Simulation summary

| compound | symmetry | case | theory | remark | result |
|---|---|---|---|---|---|
| NbTa₄TiC₆ | P3m1 | Va(C)× (site 1 of 6), 48-atom simulation cell | r2SCAN+rVV10 | - | electronic density of states near the Fermi level (within about 0.4 eV) 0.304 states/eV per atom |
| Ta₃B₂ | P4/mbm | Hf(Ta) (12-fold site), 1 in every 24 substituted | r2SCAN+SOC | doubtful: the average over energy may be far from the value at the Fermi level itself, and can even change the other way | electronic density of states near the Fermi level (within about 0.4 eV) 0.296 states/eV per atom |
| SnNiCuAg | R3̄m | Va(Sn)× (next to 2 Cu and 6 Ni), 32-atom simulation cell | v2-sregTM | - | electronic density of states near the Fermi level (within about 0.4 eV) 0.437 states/eV per atom |
| InZr₂ | P6₃/mmc | Va(In)×, 36-atom simulation cell | HSE06 | - | electronic density of states near the Fermi level (within about 0.4 eV) 0.785 states/eV per atom |
| CuAu₂Pd₅ | Pbam | Li(Pd) (site 3 of 3), 1 in every 20 substituted | r2SCAN | - | electronic density of states near the Fermi level (within about 0.4 eV) 0.902 states/eV per atom |
| AlAg₆Mg | P6̄m2 | Nᵢ×, 24-atom simulation cell | LDA | - | electronic density of states near the Fermi level (within about 0.4 eV) 0.278 states/eV per atom |
| Ag₂Au₅ | C2/c | - | SG4 | - | electronic density of states near the Fermi level (within about 0.4 eV) 0.285 states/eV per atom |
| Al2Mo5 | R-3m | - | rMS-RPBEl | - | electronic density of states near the Fermi level (within about 0.4 eV) 0.793 states/eV per atom |
| Ag6Sn5 | C2/c | neutral Ag interstitial, 44-atom cell | vdW-DF-cx | - | electronic density of states near the Fermi level (within about 0.4 eV) 0.363 states/eV per atom |
| Co₈W | I4/mmm | - | WC | - | electronic density of states near the Fermi level (within about 0.4 eV) 1.304 states/eV per atom; near-EF spin polarization -47.05 %; largest local spin magnetic moment μ_spin 1.311 μB |
| Sc3VRu4 | P4/mmm | Ta substituting for Sc (14-fold site), 1 in 12 | rev-vdW-DF2 | - | electronic density of states near the Fermi level (within about 0.4 eV) 0.546 states/eV per atom |
| Ag₃AsO₄ | P4̄3n | Co(As), 1 in every 4 substituted | r2SCAN | - | electronic density of states near the Fermi level (within about 0.4 eV) 0.292 states/eV per atom; near-EF spin polarization -9.68 %; net μ_spin per cell 5.999 μB; largest local spin magnetic moment μ_spin 2.973 μB |
| V₄C₂PS | P6̄m2 | S(C)×, 32-atom simulation cell | PBEsol | - | electronic density of states near the Fermi level (within about 0.4 eV) 0.640 states/eV per atom |
| Y₆As₅S | C2/m | - | HSE06 | - | electronic density of states near the Fermi level (within about 0.4 eV) 0.142 states/eV per atom |
| Nb₄GeC₂Sb | P6̄m2 | Va(C)×, 32-atom simulation cell | PBEsol | - | electronic density of states near the Fermi level (within about 0.4 eV) 0.473 states/eV per atom |
| NbNiSn | P63/mmc | - | r2SCAN | - | electronic density of states near the Fermi level (within about 0.4 eV) 0.783 states/eV per atom |
| Cr₃Hf₂Si | P6₃/mmc | - | SCAN+rVV10 | - | electronic density of states near the Fermi level (within about 0.4 eV) 0.864 states/eV per atom |
| W₃Ti₂Hf₃C₄ | P3m1 | - | r2SCAN | - | electronic density of states near the Fermi level (within about 0.4 eV) 0.718 states/eV per atom |
| CoTeS₂ | R3̄m | - | r2SCAN+rVV10 | - | electronic density of states near the Fermi level (within about 0.4 eV) 0.392 states/eV per atom |
| MoNb₄Ta₂C₇ | R3̄m | B(C) (site 2 of 4), 14.3% B doping | r2SCAN | - | electronic density of states near the Fermi level (within about 0.4 eV) 0.377 states/eV per atom |
| InY₃O | Pm3̄m | - | PBEsol | - | electronic density of states near the Fermi level (within about 0.4 eV) 0.583 states/eV per atom |
| Sc₇Te | Cmcm | Br(Te), 1 in every 4 substituted | HSE06 | - | electronic density of states near the Fermi level (within about 0.4 eV) 0.830 states/eV per atom |
| Pt2CuAl2 | P4/mbm | neutral Cu vacancy, 30-atom cell | r2SCAN | - | electronic density of states near the Fermi level (within about 0.4 eV) 0.228 states/eV per atom |
| CaInB2O6 | R-3 | Si substituting for In, 1 in 4 | HSE06 | - | electronic density of states near the Fermi level (within about 0.4 eV) 0.351 states/eV per atom |